| Formula | System | Functional | Remark | Result |
|---|---|---|---|---|
| amorphous SiO2 with 4.1 OH per nm² | reaction O-[C3H9Si]* + TiBr4 → O-TiBr3* + [C3H9Si]Br at a full inhibitor layer of (dimethylamino)trimethylsilane (bound by SiMe3(NMe2) + H* → SiC3H9* + C2H7N; 2.8 per nm²), less one molecule per cell,, 1.45 nm² cell, gas at 10 Pa | transition-state theory on r2SCAN+rVV10 | not checked against measurements; one patch of a glass that a learned potential made; the slab has a lower form; with estimated vibrations | log10 of the net rate per site in s⁻¹ at 250 °C, for this reaction in the absence of competing ones -14.3; log10 of the net rate per site in s⁻¹ at 400 °C, for this reaction in the absence of competing ones -11.2; log10 of the net rate per site in s⁻¹ at 550 °C, for this reaction in the absence of competing ones -9.2 |
| amorphous Si2N2O with 1.7 NH2, 3.4 OH and 3.4 NH per nm² | reaction O-H* + Ru(EtCp)2 → O-Ru(EtCp)* + EtCpH (Ru(EtCp)2 = bis(ethylcyclopentadienyl)ruthenium) at a full inhibitor layer of (dimethylamino)trimethylsilane (bound by SiMe3(NMe2) + H* → SiC3H9* + C2H7N; 2.5 per nm²), less one molecule per cell,, 1.18 nm² cell, gas at 10 Pa | transition-state theory on rev-vdW-DF2//r2SCAN+rVV10 | not checked against measurements; its edge-sharing tetrahedra may be unusually reactive; one patch of a glass that a learned potential made; the slab has a lower form; with estimated vibrations | log10 of the net rate per site in s⁻¹ at 150 °C, for this reaction in the absence of competing ones -25.8; log10 of the net rate per site in s⁻¹ at 250 °C, for this reaction in the absence of competing ones -21.2; log10 of the net rate per site in s⁻¹ at 350 °C, for this reaction in the absence of competing ones -18.0 |
| (-111) facet of monoclinic HfO2 bearing 2.3 terminal and 2.3 bridging hydroxyl (OH) groups per square nanometer | reaction Ru(tmm)(CO)3 → Ru(tmm)(CO)2* + CO (Ru(tmm)(CO)3 = tricarbonyl(trimethylenemethane)ruthenium), 1.31 nm² slab cell, gas phase at 10 Pa | transition-state theory on r2SCAN+rVV10 | this method missed its lab check on sticking probabilities | log10 of the net rate per site in s⁻¹ at 150 °C, for this reaction in the absence of competing ones -8.0; log10 of the net rate per site in s⁻¹ at 250 °C, for this reaction in the absence of competing ones -6.7; log10 of the net rate per site in s⁻¹ at 350 °C, for this reaction in the absence of competing ones -5.7; log10 of the net rate per site in s⁻¹ at 450 °C, for this reaction in the absence of competing ones -5.0 |
| clean W(110) | reaction C4H7O* + H2O → C4H8O + OH* at a full inhibitor layer of butanoic acid (bound by nPrCOOH → C4H7O* + O* + ½ H2; 4.0 per nm²), 1.48 nm² slab cell, gas phase at 10 Pa | transition-state theory on rev-vdW-DF2//r2SCAN+rVV10 | r2SCAN+rVV10 missed its lab check on layers' densities and losses; the loss may only thin the layer | log10 of the net rate per site in s⁻¹ at 150 °C, for this reaction in the absence of competing ones -3.4; log10 of the net rate per site in s⁻¹ at 250 °C, for this reaction in the absence of competing ones -1.6; log10 of the net rate per site in s⁻¹ at 350 °C, for this reaction in the absence of competing ones -0.5; log10 of the net rate per site in s⁻¹ at 450 °C, for this reaction in the absence of competing ones -0.1 |
| clean amorphous Al2O3 | reaction [C6H5N]H* + Ru(EtCp)2 → [C6H5N]Ru(EtCp)* + EtCpH (Ru(EtCp)2 = bis(ethylcyclopentadienyl)ruthenium) at a full inhibitor layer of aniline (bound by aniline → C6H6N* + H*; 2.7 per nm²), 1.11 nm² slab cell, gas phase at 10 Pa | transition-state theory on optB88-vdW//r2SCAN+rVV10 | not checked against measurements; an unconfirmed saddle; one patch of a glass that a learned potential made; the separated products may be too high; with estimated vibrations | log10 of the net rate per site in s⁻¹ at 150 °C, for this reaction in the absence of competing ones -30.4; log10 of the net rate per site in s⁻¹ at 250 °C, for this reaction in the absence of competing ones -22.1; log10 of the net rate per site in s⁻¹ at 350 °C, for this reaction in the absence of competing ones -18.0 |
| Si(100)-2×1 fully covered by H–Si–Si–NH2 dimers with the same orientation along the row | reaction Ru(tmm)(CO)3 → Ru(tmm)(CO)2* + CO (Ru(tmm)(CO)3 = tricarbonyl(trimethylenemethane)ruthenium) at a full inhibitor layer of butanethiol (bound by BuSH + NH2* → C4H9S* + NH3; 3.4 per nm²), less one molecule per cell,, 1.18 nm² slab cell, gas phase at 10 Pa | transition-state theory on HSE06-D3(BJ)//r2SCAN+rVV10 | not checked against measurements; an unconfirmed saddle; the separated products may be too high; with estimated vibrations | log10 of the net rate per site in s⁻¹ at 150 °C, for this reaction in the absence of competing ones -16.5; log10 of the net rate per site in s⁻¹ at 250 °C, for this reaction in the absence of competing ones -13.3; log10 of the net rate per site in s⁻¹ at 350 °C, for this reaction in the absence of competing ones -11.2 |
| clean Mo(110) | reaction MoCl5 → MoCl4* + Cl* at a full inhibitor layer of FC6H4NH2 (bound by FC6H4NH2 → C6H5NF* + ½ H2; 2.6 per nm²), less one molecule per cell,, 1.54 nm² slab cell, gas phase at 10 Pa | transition-state theory on optB88-vdW//r2SCAN+rVV10 | not checked against measurements; its electronic state is in doubt; the product can fall back, so it assumes a further step that takes 1 s; with estimated vibrations | log10 of the net rate per site in s⁻¹ at 250 °C, for this reaction in the absence of competing ones -0.4; log10 of the net rate per site in s⁻¹ at 400 °C, for this reaction in the absence of competing ones -0.3; log10 of the net rate per site in s⁻¹ at 550 °C, for this reaction in the absence of competing ones -0.2 |
| disordered RuO2 layer on Ru(0001), with 3.8 OH per nm² (a model of ruthenium's native oxide) | reaction Ru(chd)(CO)3 → Ru(chd)(CO)2* + CO (Ru(chd)(CO)3 = tricarbonyl(1,3-cyclohexadiene)ruthenium), 1.57 nm² cell, gas at 10 Pa | transition-state theory on r2SCAN+rVV10 | this method missed its lab check on sticking probabilities; a lower, reacted state exists; a structure isn't fully relaxed; one patch of a glass that a learned potential made; other bonds change too; with estimated vibrations | log10 of the net rate per site in s⁻¹ at 150 °C, for this reaction in the absence of competing ones -3.7; log10 of the net rate per site in s⁻¹ at 250 °C, for this reaction in the absence of competing ones -0.7; log10 of the net rate per site in s⁻¹ at 350 °C, for this reaction in the absence of competing ones 0.6; log10 of the net rate per site in s⁻¹ at 450 °C, for this reaction in the absence of competing ones 0.3 |
| hydrogen-passivated Si0.5Ge0.5(100)-(2×1) surface with a single H on every dimer atom | reaction Si-H* + Hf(NMe2)4 → Si-NMe2* + HfH(NMe2)3 (Hf(NMe2)4 = tetrakis(dimethylamido)hafnium), 1.22 nm² slab cell, gas phase at 10 Pa | transition-state theory on ωB97M-V//r2SCAN+rVV10 | r2SCAN+rVV10 missed its lab check on sticking probabilities; an approximate top, which may be no true saddle; one random arrangement of the alloy; with estimated vibrations | log10 of the net rate per site in s⁻¹ at 150 °C, for this reaction in the absence of competing ones -4.6; log10 of the net rate per site in s⁻¹ at 250 °C, for this reaction in the absence of competing ones -4.5; log10 of the net rate per site in s⁻¹ at 350 °C, for this reaction in the absence of competing ones -4.4; log10 of the net rate per site in s⁻¹ at 450 °C, for this reaction in the absence of competing ones -4.3 |
| clean Cu(111) | reaction [C2H3O2]* + HfCp(OMe)3 → OMe* + [C2H3O2]Hf(C5H5)(OMe)2* (HfCp(OMe)3 = (cyclopentadienyl)trimethoxohafnium) at a full inhibitor layer of acetic acid (bound by AcOH → C2H3O2* + ½ H2; 6.7 per nm²), less one molecule per cell,, 1.48 nm² slab cell, gas phase at 10 Pa | transition-state theory on r2SCAN+rVV10 | not checked against measurements; the product can fall back, so it assumes a further step that takes 1 s; with estimated vibrations | log10 of the net rate per site in s⁻¹ at 150 °C, for this reaction in the absence of competing ones -7.9; log10 of the net rate per site in s⁻¹ at 250 °C, for this reaction in the absence of competing ones -9.4; log10 of the net rate per site in s⁻¹ at 350 °C, for this reaction in the absence of competing ones -10.5 |
| bare Ru(0001) | reaction [C4H9S]* + TiBr4 → Br* + [C4H9S]TiBr3 at a full inhibitor layer of butanethiol (bound by BuSH → C4H9S* + ½ H2; 5.7 per nm²), 1.57 nm² cell, gas at 10 Pa | transition-state theory on rev-vdW-DF2//r2SCAN+rVV10 | not checked against measurements; from a constrained structure, not a true saddle; the top may be a constrained point on the way into the layer; with estimated vibrations | log10 of the net rate per site in s⁻¹ at 250 °C, for this reaction in the absence of competing ones -26.6; log10 of the net rate per site in s⁻¹ at 400 °C, for this reaction in the absence of competing ones -20.7; log10 of the net rate per site in s⁻¹ at 550 °C, for this reaction in the absence of competing ones -17.0 |
| clean Pt(111) | reaction MoO2(acac)2 → MoO2(acac)* + acac* (MoO2(acac)2 = bis(acetylacetonato)dioxomolybdenum), 1.67 nm² slab cell, gas phase at 10 Pa | transition-state theory on optB88-vdW//r2SCAN+rVV10 | r2SCAN+rVV10 missed its lab check on sticking probabilities; a lower path may exist; a structure isn't fully relaxed; its electronic state is in doubt; the product can fall back, so it assumes a further step that takes 1 s; the saddle covers only part of the step; with estimated vibrations | log10 of the net rate per site in s⁻¹ at 150 °C, for this reaction in the absence of competing ones -1.1; log10 of the net rate per site in s⁻¹ at 250 °C, for this reaction in the absence of competing ones -1.8; log10 of the net rate per site in s⁻¹ at 350 °C, for this reaction in the absence of competing ones -4.3; log10 of the net rate per site in s⁻¹ at 450 °C, for this reaction in the absence of competing ones -6.1 |
| hydroxylated m-ZrO2(-111) with 4.5 bridging OH/nm² | reaction MoO2(acac)2 → MoO2(acac)* + acac* (MoO2(acac)2 = bis(acetylacetonato)dioxomolybdenum), 1.33 nm² slab cell, gas phase at 10 Pa | transition-state theory on HSE06-D3(BJ)//r2SCAN+rVV10 | r2SCAN+rVV10 missed its lab check on sticking probabilities; a lower path may exist; includes a rearrangement of the surface; other bonds change too; the saddle may be that of another motion; with estimated vibrations | log10 of the net rate per site in s⁻¹ at 150 °C, for this reaction in the absence of competing ones 3.9; log10 of the net rate per site in s⁻¹ at 250 °C, for this reaction in the absence of competing ones 4.1; log10 of the net rate per site in s⁻¹ at 350 °C, for this reaction in the absence of competing ones 4.1; log10 of the net rate per site in s⁻¹ at 450 °C, for this reaction in the absence of competing ones 4.0 |
| uncovered t-W2N(001), β-Mo2N prototype | reaction Ru(tmm)(CO)3 → Ru(tmm)(CO)2* + CO* (Ru(tmm)(CO)3 = tricarbonyl(trimethylenemethane)ruthenium), 1.46 nm² slab cell, gas phase at 10 Pa | transition-state theory on optB88-vdW//r2SCAN+rVV10 | r2SCAN+rVV10 missed its lab check on sticking probabilities; an unconfirmed saddle; its electronic state is in doubt; the adsorbed molecule has a nearly broken bond; the product can fall back, so it assumes a further step that takes 1 s; the saddle may be that of another motion; the slab has a lower form; with estimated vibrations | log10 of the net rate per site in s⁻¹ at 150 °C, for this reaction in the absence of competing ones 4.0; log10 of the net rate per site in s⁻¹ at 250 °C, for this reaction in the absence of competing ones 3.7; log10 of the net rate per site in s⁻¹ at 350 °C, for this reaction in the absence of competing ones 3.2; log10 of the net rate per site in s⁻¹ at 450 °C, for this reaction in the absence of competing ones 2.7 |
| amorphous Si3N4, surface groups: 4.3 NH2/nm² + 4.3 NH/nm² | reaction N-H* + MoO2Cl2 → N-MoO2Cl* + HCl at a full inhibitor layer of octylphosphonic acid (bound by OctPO3H2 + NH2* → PC8H18O3* + NH3; 4.3 per nm²), 1.16 nm² slab cell, gas phase at 10 Pa | transition-state theory on r2SCAN+rVV10 | not checked against measurements; from a constrained structure, not a true saddle; its edge-sharing tetrahedra may be unusually reactive; one patch of a glass that a learned potential made; other bonds change too; the slab has a lower form; the true top may be higher; with estimated vibrations | log10 of the net rate per site in s⁻¹ at 250 °C, for this reaction in the absence of competing ones -12.7; log10 of the net rate per site in s⁻¹ at 400 °C, for this reaction in the absence of competing ones -9.9; log10 of the net rate per site in s⁻¹ at 550 °C, for this reaction in the absence of competing ones -8.1 |
| bare Co(0001) | reaction Ru(tmm)(CO)3 → Ru(tmm)(CO)2* + CO* (Ru(tmm)(CO)3 = tricarbonyl(trimethylenemethane)ruthenium) at a full inhibitor layer of butanal (bound by butanal → C4H7O* + ½ H2; 6.1 per nm²), less one molecule per cell,, 1.47 nm² cell, gas at 10 Pa | transition-state theory on r2SCAN+rVV10 | not checked against measurements; a spectator ligand has slipped on or left its metal; from a constrained structure, not a true saddle; the inhibitors move aside, over an unknown barrier; the product can fall back, so it assumes a further step that takes 1 s; the reference layer relaxed to a lower form; the top may be a constrained point on the way into the layer; with estimated vibrations | log10 of the net rate per site in s⁻¹ at 150 °C, for this reaction in the absence of competing ones -27.1; log10 of the net rate per site in s⁻¹ at 250 °C, for this reaction in the absence of competing ones -24.9; log10 of the net rate per site in s⁻¹ at 350 °C, for this reaction in the absence of competing ones -23.3 |